Relaxed structures from a DFT study of Sb on Ta's site at the 1/2⟨111⟩ screw dislocation in Ta (Im-3m)

They can include metastable forms and reference structures, such as a clean host or a free molecule. Learned potentials proposed many of the starting structures, and made any amorphous part.

The defect in the dipole's cell (SbTa404), relaxed in PBEsol with the first 222 atoms held:
405
Lattice="20.1175 -20.9409 1.3583 20.1175 20.9409 -1.3583 0 0 8.5265" pbc="T T T"
Ta 20.804 17.443 -1.094
Ta 27.516 10.471 -0.531
Ta 15.443 8.143 -0.408
Ta 23.479 8.151 -0.363
Ta 15.443 12.799 -0.393
Ta 23.48 12.792 -0.355
Ta 19.458 5.823 -0.274
Ta 19.456 10.471 -0.34
Ta 23.482 3.508 -0.218
Ta 19.46 15.12 -0.248
Ta 19.476 1.164 -0.065
Ta 19.476 19.778 -0.01
Ta 10.098 3.543 0.249
Ta 4.705 -1.177 0.336
Ta 30.21 1.193 0.26
Ta 30.211 5.833 0.265
Ta 36.921 -1.159 0.41
Ta 11.452 -3.509 0.509
Ta 14.115 5.815 0.529
Ta 26.17 8.152 0.489
Ta 14.104 10.471 0.475
Ta 26.17 12.791 0.496
Ta 26.166 3.521 0.641
Ta 18.118 8.146 0.607
Ta 22.138 10.472 0.596
Ta 18.118 12.797 0.62
Ta 8.746 1.156 0.714
Ta 32.955 1.214 0.72
Ta 22.137 5.828 0.661
Ta 22.138 15.115 0.682
Ta 31.557 -5.825 0.795
Ta 18.129 3.491 0.756
Ta 18.13 17.451 0.797
Ta 7.401 -5.836 0.891
Ta 14.124 1.143 0.868
Ta 22.152 1.173 0.875
Ta 3.366 -3.504 1.169
Ta 35.57 -3.484 1.158
Ta 7.351 -1.213 1.179
Ta 31.56 -1.156 1.185
Ta 28.863 8.154 1.301
Ta 28.854 3.51 1.389
Ta 12.771 8.145 1.365
Ta 12.771 12.797 1.38
Ta 12.771 3.489 1.484
Ta 24.823 5.833 1.543
Ta 16.779 10.472 1.513
Ta 24.824 10.471 1.48
Ta 10.095 -5.832 1.634
Ta 30.208 -3.543 1.65
Ta 10.096 -1.192 1.639
Ta 16.785 5.818 1.579
Ta 20.797 8.15 1.568
Ta 20.796 12.794 1.581
Ta 16.786 15.125 1.607
Ta 24.825 15.109 1.56
Ta 20.803 3.499 1.711
Ta 20.804 17.443 1.748
Ta 16.803 1.158 1.829
Ta 24.821 1.179 1.782
Ta 34.231 -5.815 1.916
Ta 6.049 -3.521 2.023
Ta 31.567 3.509 1.977
Ta 12.84 -1.213 2.105
Ta 28.862 -1.151 2.151
Ta 11.442 5.825 2.249
Ta 2.035 -1.172 2.281
Ta 34.24 -1.143 2.297
Ta 27.516 10.471 2.311
Ta 27.517 5.838 2.362
Ta 15.443 8.143 2.435
Ta 15.443 12.799 2.449
Ta 23.479 8.151 2.48
Ta 19.456 10.471 2.502
Ta 23.48 12.792 2.488
Ta 11.444 1.152 2.59
Ta 27.466 1.213 2.636
Ta 15.453 3.483 2.594
Ta 23.482 3.508 2.624
Ta 19.458 5.823 2.568
Ta 19.46 15.12 2.594
Ta 8.746 -8.153 2.663
Ta 8.739 -3.509 2.764
Ta 19.476 1.164 2.777
Ta 19.476 19.778 2.833
Ta 32.885 -3.49 2.888
Ta 30.21 1.193 3.102
Ta 10.098 3.543 3.091
Ta 30.211 5.833 3.107
Ta 4.705 -1.177 3.178
Ta 36.921 -1.159 3.252
Ta 26.17 8.152 3.331
Ta 14.104 10.471 3.317
Ta 26.17 12.791 3.339
Ta 11.452 -3.509 3.352
Ta 14.115 5.815 3.371
Ta 18.118 8.146 3.449
Ta 22.138 10.472 3.438
Ta 26.166 3.521 3.483
Ta 22.137 5.828 3.503
Ta 18.118 12.796 3.462
Ta 22.138 15.115 3.524
Ta 31.557 -5.825 3.637
Ta 8.746 1.156 3.556
Ta 32.955 1.214 3.562
Ta 18.129 3.491 3.598
Ta 18.13 17.451 3.639
Ta 7.401 -5.836 3.733
Ta 14.124 1.143 3.71
Ta 22.152 1.173 3.717
Ta 3.366 -3.504 4.011
Ta 35.569 -3.484 4
Ta 7.351 -1.213 4.021
Ta 31.56 -1.156 4.027
Ta 28.863 8.154 4.143
Ta 28.854 3.51 4.232
Ta 12.771 8.145 4.207
Ta 12.771 12.797 4.222
Ta 12.771 3.489 4.326
Ta 24.824 10.471 4.322
Ta 16.785 5.818 4.422
Ta 24.823 5.833 4.386
Ta 20.797 8.15 4.41
Ta 16.779 10.472 4.355
Ta 20.796 12.794 4.423
Ta 16.786 15.125 4.449
Ta 24.825 15.109 4.402
Ta 10.095 -5.832 4.476
Ta 30.208 -3.543 4.492
Ta 10.096 -1.192 4.481
Ta 24.821 1.179 4.624
Ta 20.803 3.499 4.553
Ta 20.804 17.443 4.59
Ta 16.803 1.158 4.671
Ta 34.231 -5.815 4.759
Ta 31.567 3.509 4.819
Ta 6.049 -3.521 4.865
Ta 12.84 -1.213 4.947
Ta 28.862 -1.152 4.993
Ta 2.035 -1.172 5.123
Ta 34.24 -1.143 5.139
Ta 11.441 5.825 5.091
Ta 27.517 5.837 5.204
Ta 27.516 10.471 5.153
Ta 15.443 8.143 5.277
Ta 23.479 8.151 5.322
Ta 19.456 10.471 5.344
Ta 15.443 12.799 5.292
Ta 23.48 12.792 5.33
Ta 11.444 1.152 5.432
Ta 15.453 3.483 5.436
Ta 19.458 5.823 5.41
Ta 19.46 15.12 5.436
Ta 8.746 -8.153 5.505
Ta 27.466 1.213 5.478
Ta 23.482 3.508 5.466
Ta 8.739 -3.509 5.606
Ta 19.476 1.164 5.619
Ta 32.885 -3.489 5.73
Ta 19.476 19.778 5.675
Ta 30.21 1.193 5.944
Ta 10.098 3.543 5.934
Ta 30.211 5.833 5.949
Ta 4.705 -1.177 6.02
Ta 36.921 -1.159 6.094
Ta 11.452 -3.509 6.194
Ta 14.115 5.815 6.213
Ta 26.17 8.152 6.173
Ta 14.104 10.471 6.159
Ta 26.17 12.791 6.181
Ta 26.166 3.521 6.325
Ta 22.137 5.828 6.345
Ta 18.118 8.146 6.291
Ta 22.138 10.472 6.28
Ta 18.118 12.796 6.304
Ta 8.746 1.156 6.398
Ta 32.955 1.214 6.405
Ta 18.129 3.491 6.441
Ta 22.138 15.115 6.365
Ta 31.557 -5.825 6.479
Ta 18.13 17.451 6.481
Ta 7.401 -5.836 6.575
Ta 14.124 1.143 6.553
Ta 22.152 1.173 6.559
Ta 35.569 -3.484 6.842
Ta 3.366 -3.504 6.854
Ta 7.351 -1.213 6.863
Ta 31.56 -1.156 6.869
Ta 12.771 8.145 7.049
Ta 28.863 8.154 6.985
Ta 28.854 3.51 7.073
Ta 12.771 12.797 7.063
Ta 12.771 3.489 7.168
Ta 24.823 5.833 7.227
Ta 16.779 10.472 7.197
Ta 24.824 10.471 7.163
Ta 24.825 15.109 7.244
Ta 10.095 -5.832 7.318
Ta 30.208 -3.543 7.334
Ta 10.096 -1.192 7.323
Ta 16.785 5.818 7.263
Ta 20.797 8.15 7.252
Ta 20.796 12.794 7.264
Ta 16.786 15.125 7.291
Ta 20.803 3.499 7.395
Ta 16.803 1.158 7.513
Ta 24.821 1.179 7.466
Ta 34.231 -5.815 7.6
Ta 6.049 -3.521 7.707
Ta 31.567 3.509 7.661
Ta 12.839 -1.213 7.789
Ta 28.862 -1.152 7.835
Ta 11.442 5.825 7.933
Ta 2.035 -1.172 7.965
Ta 34.24 -1.143 7.981
Ta 27.517 5.838 8.046
Ta 8.746 -8.153 8.347
Ta 11.444 1.152 8.274
Ta 27.466 1.213 8.32
Ta 15.453 3.483 8.277
Ta 8.739 -3.509 8.448
Ta 32.885 -3.489 8.572
Ta 11.432 10.471 -0.601
Ta 34.256 3.52 -0.124
Ta 6.076 5.819 -0.016
Ta 15.483 -1.177 0.118
Ta 10.096 8.146 0.264
Ta 27.536 -3.487 0.415
Ta 27.53 -8.144 0.534
Ta 11.44 -8.152 0.598
Ta 4.737 3.484 0.742
Ta 18.154 -1.17 1.025
Ta 26.183 -1.14 1.03
Ta 32.904 5.836 1.007
Ta 22.174 -3.493 1.144
Ta 8.75 5.825 1.103
Ta 18.162 -15.123 1.215
Ta 18.164 -5.819 1.237
Ta 22.184 -12.796 1.268
Ta 18.166 -10.471 1.295
Ta 22.185 -8.146 1.281
Ta 14.14 -3.519 1.258
Ta 14.138 -12.793 1.401
Ta 26.211 -10.47 1.423
Ta 14.138 -8.148 1.409
Ta 26.193 -5.818 1.37
Ta 3.385 1.157 1.489
Ta 10.091 -10.47 1.629
Ta 30.213 -8.145 1.637
Ta 35.601 1.179 1.564
Ta 20.829 -19.777 1.907
Ta 7.422 3.488 1.854
Ta 20.829 -1.163 1.963
Ta 16.822 -17.438 2.088
Ta 20.844 -15.117 2.149
Ta 16.823 -3.505 2.119
Ta 24.853 -3.482 2.148
Ta 31.556 8.154 2.078
Ta 20.846 -10.472 2.203
Ta 20.847 -5.825 2.177
Ta 11.43 10.471 2.242
Ta 16.827 -12.789 2.255
Ta 24.859 -12.793 2.296
Ta 16.828 -8.153 2.265
Ta 24.859 -8.147 2.311
Ta 12.789 -10.47 2.427
Ta 12.788 -5.836 2.378
Ta 6.066 1.143 2.444
Ta 28.877 -10.471 2.501
Ta 28.865 -5.824 2.491
Ta 38.272 1.17 2.46
Ta 34.255 3.52 2.719
Ta 6.081 5.814 2.827
Ta 23.503 -1.154 2.911
Ta 19.501 -17.443 2.994
Ta 19.502 -3.497 3.031
Ta 15.486 -1.179 2.96
Ta 23.534 -15.149 3.123
Ta 23.535 -5.792 3.15
Ta 10.098 8.145 3.105
Ta 15.479 -15.11 3.18
Ta 19.501 -12.803 3.156
Ta 23.527 -10.471 3.231
Ta 19.502 -8.14 3.17
Ta 15.481 -5.831 3.198
Ta 15.452 -10.47 3.253
Ta 27.536 -3.487 3.257
Ta 27.537 -12.797 3.363
Ta 11.439 -8.153 3.44
Ta 27.536 -8.145 3.377
Ta 4.737 3.486 3.589
Ta 32.903 5.836 3.85
Ta 22.173 -17.454 3.947
Ta 18.155 -1.17 3.867
Ta 26.182 -1.141 3.872
Ta 8.752 5.824 3.947
Ta 22.174 -3.486 3.988
Ta 18.169 -15.11 4.061
Ta 22.219 -12.857 4.093
Ta 18.106 -10.47 4.12
Ta 22.22 -8.084 4.106
Ta 18.171 -5.832 4.083
Ta 14.14 -3.519 4.101
Ta 14.132 -12.793 4.245
Ta 26.197 -5.813 4.213
Ta 26.195 -10.471 4.268
Ta 14.132 -8.147 4.253
Ta 3.386 1.157 4.331
Ta 35.6 1.176 4.406
Ta 10.092 -10.47 4.47
Ta 30.214 -8.144 4.478
Ta 20.83 -19.779 4.75
Ta 7.424 3.489 4.696
Ta 20.829 -1.162 4.806
Ta 16.823 -17.437 4.925
Ta 31.558 8.153 4.919
Ta 20.845 -15.126 4.988
Ta 20.846 -5.815 5.016
Ta 16.824 -3.506 4.956
Ta 24.854 -3.483 4.995
Ta 16.821 -12.793 5.095
Ta 24.87 -12.803 5.135
Sb 20.864 -10.471 5.08
Ta 16.822 -8.148 5.104
Ta 24.869 -8.139 5.149
Ta 11.431 10.471 5.084
Ta 12.787 -5.836 5.221
Ta 12.789 -10.47 5.275
Ta 28.875 -10.471 5.337
Ta 28.867 -5.824 5.336
Ta 6.065 1.143 5.286
Ta 38.27 1.169 5.302
Ta 34.255 3.519 5.56
Ta 6.077 5.814 5.667
Ta 19.503 -17.447 5.835
Ta 15.484 -1.177 5.803
Ta 23.503 -1.155 5.754
Ta 19.504 -3.494 5.872
Ta 10.097 8.144 5.947
Ta 15.476 -15.108 6.02
Ta 23.517 -15.12 5.975
Ta 19.475 -12.848 6.025
Ta 19.476 -8.094 6.039
Ta 15.477 -5.833 6.038
Ta 23.517 -5.822 6.002
Ta 15.486 -10.47 6.1
Ta 23.597 -10.471 6.102
Ta 27.537 -3.488 6.099
Ta 27.539 -12.801 6.203
Ta 27.538 -8.141 6.216
Ta 11.44 -8.152 6.282
Ta 4.738 3.483 6.425
Ta 18.153 -1.169 6.709
Ta 26.182 -1.143 6.715
Ta 32.904 5.836 6.693
Ta 22.176 -17.452 6.786
Ta 22.178 -3.488 6.828
Ta 8.749 5.825 6.79
Ta 18.153 -15.139 6.911
Ta 18.155 -5.802 6.932
Ta 14.139 -3.518 6.943
Ta 22.189 -12.802 6.963
Ta 18.156 -10.471 6.989
Ta 22.192 -8.138 6.977
Ta 14.133 -12.79 7.086
Ta 26.231 -10.47 7.122
Ta 14.133 -8.151 7.094
Ta 26.193 -5.813 7.054
Ta 3.386 1.158 7.173
Ta 35.6 1.175 7.247
Ta 10.095 -10.47 7.312
Ta 30.213 -8.144 7.32
Ta 7.422 3.489 7.538
Ta 20.83 -19.778 7.594
Ta 20.83 -1.163 7.65
Ta 16.822 -17.437 7.773
Ta 20.847 -15.114 7.828
Ta 16.823 -3.506 7.804
Ta 24.855 -3.481 7.832
Ta 31.558 8.153 7.762
Ta 16.828 -12.79 7.933
Ta 16.828 -8.153 7.942
Ta 20.848 -5.826 7.855
Ta 24.858 -12.797 7.973
Ta 20.848 -10.469 7.957
Ta 24.859 -8.144 7.988
Ta 12.787 -10.47 8.113
Ta 12.788 -5.837 8.064
Ta 6.066 1.142 8.128
Ta 38.271 1.17 8.145
Ta 28.876 -10.471 8.183
Ta 28.865 -5.824 8.178
Ta 23.503 -1.156 8.595
Ta 19.505 -17.442 8.678
Ta 19.507 -3.499 8.715
Ta 23.525 -15.131 8.82
Ta 23.526 -5.809 8.848
Ta 15.481 -15.105 8.864
Ta 19.507 -12.79 8.851
Ta 15.47 -10.471 8.947
Ta 23.524 -10.47 8.926
Ta 19.507 -8.151 8.865
Ta 15.483 -5.837 8.882
Ta 27.53 -12.797 9.046
Ta 22.173 -17.446 9.63
